Computed values

Task: estimate the r²SCAN+rVV10 result for monoclinic C12H13CdNO6S2 [P21].
Answer: mean Bader basin volume (N) 14.3 Å³, mean Bader basin volume (H) 6.4 Å³, mean Bader basin volume (Cd) 14.5 Å³, mean Bader basin volume (C) 9.1 Å³, mean Bader basin volume (O) 16.8 Å³ and mean Bader basin volume (S) 13.9 Å³

Q: What does r²SCAN+rVV10 give for monoclinic TiCuCsSe3 [P21/m]?
A: The mean Bader basin volume (Cs) is 35.9 Å³, the mean Bader basin volume (Cu) is 13.3 Å³, the mean Bader basin volume (Ti) is 9.8 Å³ and the mean Bader basin volume (Se) is 30.8 Å³.

Q: What does r²SCAN+rVV10 give for orthorhombic YSbTe [Pnma]?
A: The mean Bader basin volume (Y) is 16.3 Å³, the mean Bader basin volume (Sb) is 30.6 Å³ and the mean Bader basin volume (Te) is 37.4 Å³.

Q: What does DFT (r2SCAN) give for cubic MgRa2PoO6 [Fm-3m]?
A: The mean Bader basin volume (Ra) is 24.6 Å³, the mean Bader basin volume (Mg) is 5.0 Å³, the mean Bader basin volume (Po) is 11.4 Å³ and the mean Bader basin volume (O) is 14.0 Å³.

Task: estimate the DFT (r2SCAN) result for Sc6ON5 [C2/m].
Answer: mean Bader basin volume (Sc) 8.8 Å³, mean Bader basin volume (O) 12.7 Å³ and mean Bader basin volume (N) 14.0 Å³

Task: estimate the DFT (r2SCAN) result for hexagonal Lu8Te [P-62m].
Answer: mean Bader basin volume (Lu) 27.4 Å³ and mean Bader basin volume (Te) 36.4 Å³

Task: estimate the r²SCAN+rVV10 result for triclinic C2H8ClN5O [P-1].
Answer: mean Bader basin volume (C) 6.5 Å³, mean Bader basin volume (H) 2.9 Å³, mean Bader basin volume (O) 19.7 Å³, mean Bader basin volume (N) 13.7 Å³ and mean Bader basin volume (Cl) 31.9 Å³

Q: What does r²SCAN+rVV10 give for CsSH [I4/m]?
A: The mean Bader basin volume (Cs) is 35.7 Å³, the mean Bader basin volume (H) is 5.9 Å³ and the mean Bader basin volume (S) is 33.9 Å³.

Task: estimate the DFT (r2SCAN) result for tetragonal Ga3Au4Sr2Sb [P-4m2].
Answer: mean Bader basin volume (Sr) 19.3 Å³, mean Bader basin volume (Au) 27.2 Å³, mean Bader basin volume (Ga) 17.3 Å³ and mean Bader basin volume (Sb) 26.1 Å³

Q: What does DFT (r2SCAN) give for rhombohedral Ga2Pd4MgY [R-3m]?
A: The mean Bader basin volume (Y) is 14.6 Å³, the mean Bader basin volume (Mg) is 5.1 Å³, the mean Bader basin volume (Pd) is 21.0 Å³ and the mean Bader basin volume (Ga) is 15.0 Å³.

Q: What does DFT (r2SCAN) give for tetragonal NiLaSb2 [P4/nmm]?
A: The mean Bader basin volume (La) is 22.7 Å³, the mean Bader basin volume (Ni) is 14.7 Å³ and the mean Bader basin volume (Sb) is 30.6 Å³.

Q: What does DFT (r2SCAN) give for tetragonal HfSbAs [P4/nmm]?
A: The mean Bader basin volume (Hf) is 14.5 Å³, the mean Bader basin volume (Sb) is 28.4 Å³ and the mean Bader basin volume (As) is 20.6 Å³.

Q: What does DFT (r2SCAN) give for monoclinic SnPdSr4 [C2/c]?
A: The mean Bader basin volume (Sr) is 27.7 Å³, the mean Bader basin volume (Pd) is 50.3 Å³ and the mean Bader basin volume (Sn) is 68.4 Å³.

Task: estimate the r²SCAN+rVV10 result for monoclinic Cs2SiTeSeS [C2/m].
Answer: mean Bader basin volume (Cs) 40.4 Å³, mean Bader basin volume (Si) 9.7 Å³, mean Bader basin volume (Te) 53.9 Å³, mean Bader basin volume (Se) 45.3 Å³ and mean Bader basin volume (S) 35.4 Å³

Task: estimate the DFT (r2SCAN) result for W2CoB2 [Immm].
Answer: mean Bader basin volume (W) 12.6 Å³, mean Bader basin volume (Co) 9.8 Å³ and mean Bader basin volume (B) 7.9 Å³

Task: estimate the r²SCAN+rVV10 result for triclinic C11H11NO5Zn [P-1].
Answer: mean Bader basin volume (N) 11.4 Å³, mean Bader basin volume (H) 6.4 Å³, mean Bader basin volume (Zn) 9.4 Å³, mean Bader basin volume (C) 9.4 Å³ and mean Bader basin volume (O) 15.8 Å³